DFT results

Q: What does DFT-PBE give for rhombohedral IrCo [R-3m] ((0001) plane strained biaxially by -1.5%) (remark: not the ground state)?
A: The strain normal to the (0001) plane is 0.743 %.

Q: What does PW91 give for Cu3TeS3Cl [R3m] (-1.6% biaxial strain in the (10-10) plane)?
A: The electron effective mass is 0.36 electron masses.